PBEsol ΔSCF on r²SCAN+rVV10 geometries predicts that a surface Ru atom (bonded to H and 9 Ru, and to C of the adsorbate; 0.1 Å above the adsorbate-free surface's top heavy atom) beside reacted HCOOH (split into CHO2 (on Ru) and H (on Ru)) on clean Ru(0001) (adsorbate coverage of 0.99 per nm²) (remark: other products may be lower) has a Ru 3d5/2 core-level binding energy relative to EF (calibrated against one experimental peak) of 279.83 eV and a Ru 3d5/2 binding energy shift relative to the substrate peak of -0.16 eV. RPBE on r²SCAN+rVV10 geometries predicts that Sb/1H-WS2 monolayer with one upper-face S monovacancy (one Sb atom, no substrate) (remark: the same calculation in r2SCAN+rVV10 missed its lab check) has an E_bind at the most favourable binding site, free-atom reference, positive when bound of 2.07 eV, a saddle-point energy for passing through, measured from the free-atom limit of 5.80 eV, an energy relative to an adatom on the pristine sheet at its deepest site of -2.17 eV and a relative energy of the pass-through transition state (zero: adatom on pristine sheet) of 5.71 eV.